Computed values

reactant complex of the gas-phase oxidative addition Rh(acac)(cod) + CH3OH → RhH(CH3O)(acac)(cod), singlet; acac: acetylacetonate, cod: 1,5-cyclooctadiene / ωB97M-V//ωB97X-D3(BJ) (remark: not checked against measurements) / ΔH(298 K) relative to separated reactants: -28.9 kJ/mol
amorphous mixed oxide of indium, gallium and zinc in the atomic proportions 4:2:3, O atom (neighbours Ga at 1.88 Å (which has 4 O), Ga at 1.91 Å (4 O), In at 2.19 Å (4 O); 2.44 Å from the defect) at an O vacancy holding one H (charge 0; as H on metal; the missing O was bonded to 3 In; nearest metals In at 2.1 Å, In at 2.2 Å, In at 2.3 Å, Ga at 3.0 Å and Zn at 3.4 Å) / r2SCAN (remark: not checked against measurements; a learned potential made the glass; it may ionize in a larger cell; this form is never the stable one in HSE06) / isotropic hyperfine interaction constant of the ¹⁷O nucleus: -100 MHz / ¹⁷O hyperfine tensor eigenvalue closest to zero: -90.0 MHz / principal ¹⁷O HFCC (middle in magnitude): -91.0 MHz / largest-magnitude principal component of the oxygen-17 hyperfine interaction: -118 MHz
single interstitial Rh atom in a-AlN, energetically preferred site of each cell, arithmetic mean over cells / DD-PBE0 on r2SCAN geometries (remark: not checked against measurements; a learned potential made the glass) / E(1+/0) - E_VBM: 1.88 eV / acceptor ionization energy (0/1-): 2.16 eV
amorphous ternary oxide containing indium and gallium in a mole ratio of 3 to 1, O atom (neighbours Ga at 1.84 Å (which has 5 O), Ga at 2.01 Å (6 O), In at 2.14 Å (5 O), In at 2.33 Å (5 O); 2.84 Å from the defect) at an O vacancy holding one H (charge +1; as H on metal; the missing O was bonded to 4 In; nearest metals In at 2.2 Å, In at 2.4 Å, In at 2.6 Å, In at 2.7 Å and Ga at 2.9 Å) / r2SCAN (remark: not checked against measurements; a learned potential made the glass; without the cell's charged background, about 0.2 eV higher per unit of positive charge; with the core hole its sign may differ) / initial-state contribution to the O 1s binding energy shift from the average over O atoms in the defect-free film: 0.34 eV / O 1s binding energy shift in the initial-state approximation, relative to the same atom without the defect: 0.33 eV
bare Si(001) slab with the (2×1) reconstruction, band of the bend of SnH bonded to three Si (2 modes per cell) at the reacting site after the step GeH4(g) → GeH3* + H* (at the two atoms of one dimer (bare Si and bare Sn)), slab model with a cell area of 2.4 nm² / PBEsol (remark: the product may have lower forms) / harmonic band position averaged over modes with intensities as weights: 443 cm^-1
B at an W site in a-W36Si14N50, sample mean, one value per site / r2SCAN (remark: not checked against measurements; a learned potential made the glass; some hops don't start from their lowest state; some hops differ from the host atom's; only 2 sites gave a value; sites were chosen for an easy hop of the host's atom) / solute–vacancy binding energy for an adjacent W vacancy (positive = attraction): -0.17 eV / vacancy-hop activation energy relative to W self-diffusion (migration barrier difference minus binding energy): -0.43 eV
substitutional Th at the Σ5(310)[001] symmetric tilt grain boundary in fcc Ir, 0.23 nm² of boundary per Th atom, tensile test along the boundary normal at T = 0 K, in-plane lattice constants held fixed, 44-site bicrystal, shortest in-plane dimension 3.9 Å, boundary separation 14 Å / r2SCAN (remark: a rearranged structure's, as its atoms slid first) / mean lateral stress at maximum σn, tensile stresses positive: 11.5 GPa / boundary-plane shear stress at maximum normal stress: 0.0 GPa
hydroxylated α-cristobalite SiO2(101) (single silanols, 4.9 OH/nm²), reaction O-SnBr3* + NH3 → O-SnBr2(NH2)* + HBr (co-reactant's ligand exchange; following O-H* + SnBr4 → O-SnBr3* + HBr; the grafted Sn is bonded to one O of the surface), computational cell spanning 1.63 nm^2 / r2SCAN+rVV10 (remark: charges from the smooth valence density) / net charge on the reacting O atom from Bader analysis of the transition state: -1.45 e / net charge on the reacting Sn atom from Bader analysis of the transition state: 2.01 e / net charge on the reacting Br atom from Bader analysis of the transition state: -0.51 e / net charge on the reacting N atom from Bader analysis of the transition state: -1.36 e
InAs (F-43m) with a substitutional calcium concentration of 1.1×10²¹ cm⁻³ (6.25% of the indium sublattice), periodically arranged neutral impurities, cell dimensions from r2SCAN+rVV10 for the undoped crystal, no spin-orbit interaction / r2SCAN (remark: not checked against measurements) / penetration of the Fermi level into the valence band: 0.221 eV / depth of the Fermi level below the CBM: 0.603 eV
prereaction complex for gas-phase formation of MoH(CH3O)I4 from MoI4 and CH3OH by oxidative addition (OA), triplet spin state / PBE0-D3(BJ)//ωB97X-D3(BJ) (remark: not checked against measurements) / ΔH(298 K) relative to separated reactants: -54.8 kJ/mol
a rearranged form of hydroxylated tetragonal SrTiO3(001), SrO-ended, with OH that bridge two Sr and lattice OH, after adsorbing 5.0 HCl per nm², 1.21 nm² cell / HSE06//r2SCAN+rVV10 (remark: a rebuilt layer, which a real surface needn't reach) / HOMO level of the slab's upper half relative to vacuum: -6.99 eV / CBM of the slab's upper half vs. vacuum: -3.48 eV
5-coordinated surface site of GaF3 (01-12), reaction Ga(OH)2* + F* → Ga vacancy + GaF(OH)2(g) at a top Ga atom (originally bonded to 5 F), in-plane supercell area: 2.01 nm2 / r2SCAN+rVV10 (remark: not checked against measurements) / E_des(etch product): 5.45 eV
excess Ru atom dissolved in porous OSG (SiCOH) at two methyl groups per three Si, q = 0, cell-to-cell mean / r2SCAN (remark: the glass is a bond-switching model; an electronic state is unsure; a saddle is unconfirmed) / Bader atomic charge of Ru at the TS of the hop: 0.21 e / nearest-neighbour distance of Ru at the migration saddle point: 1.74 Å / elastic strain energy of the glass network at the migration transition state: 5.03 eV
Ge in Fd-3m, no. 227, ordered alloy with O substituting for 1 of 16 Ge atoms, neutral Ge15O supercell, space group Imm2 / r2SCAN (remark: good to about 1 Å³) / volume difference from the pure host crystal per oxygen atom: -4.3 Å^3
tetragonal (P42/nmc) Hf0.5Zr0.5O2 with Ge on 6.25% of the cation sites and Ce on 6.25% of the cation sites, stress-free, one quasi-random Hf14Zr14Ge2Ce2O64 cell / PBEsol (remark: the same calculation in r2SCAN+rVV10 missed its lab check) / ΔE relative to the polar Pca2_1 phase: -33.7 meV per formula unit
pristine Rh(111), gain peak (mostly the umbrella of CH3 bonded to two Rh) in the infrared difference spectrum (after less before, reacting groups only, field normal to the surface, 20 cm-1 line width) of the step OMe* → O* + CH3* (earlier: OMe is adsorbed alone), slab model with a cell area of 1.0 nm² / r2SCAN+rVV10 (remark: not checked against measurements; the product may have lower forms) / IR intensity increase ΔI per cell, as one line of the same peak height: 3.2 km/mol